Computed values

Formula & Case & Method & Remark & Result \\
\hline
the reaction CF2C(O)CHC(CF)O* → CC(O)CHC(CF2)O* + F* on Al/Cu-terminated η2-CuAl(001) (axes b < c < a) & - & r²SCAN+rVV10//rev-vdW-DF2 & not checked against measurements & reaction energy for separately adsorbed reactants and products -2.61 eV \\
the reaction SiH4* + Cl* → SiH3* + HCl* on Ni/Si-terminated NiSi(111) precovered with 6.9 Cl per nm² & 1.16 nm² cell & harmonic transition-state theory on RPBE//rev-vdW-DF2 & the surface itself rearranges; DFT didn't follow the whole path & log10 of the reverse rate constant in s⁻¹ at 300 °C, per site at unit coverages -1.6 \\